r2SCAN run on Ba2Ag2O5(210) surface (P4_2/m) finished: surface energy = 0.6 J/m2
r²SCAN+D3 run on Ca2ZrSnN4(121) surface (P2/c) finished: surface energy = 1.2 J/m2